Calculated properties

Formula  Symmetry  Case  Functional  Remark  Total lithium spin population [electrons]  Total oxygen spin population [electrons]  Total zinc spin population [electrons]
wurtzite ZnO  P63mc  Li on Zn's site next to a vacancy of O, charge 0, spin 1/2, about Cs symmetry  r²SCAN on HSE06 geometries  this charge is never the stable one  0.04  0.37  0.59